{"compound": "unsupported (-111) nanosheet comprising 6 cationic layers of m-HfO2 (P21/c)", "system": "bare, doped with 1 Be for Hf and 1 O vacancy per 44 Å² cell, dopants in the middle layers", "method": "r2SCAN+rVV10", "remark": "not checked against measurements", "effective coordination number averaged over Be sites": 3.0, "average Be bond length [Å]": 1.564, "avg. Be partial charge (Bader) [e]": 1.73, "min. V_O–Be spacing [Å]": 2.66, "avg. bond-vector change (far from dopants) [Å]": 0.02}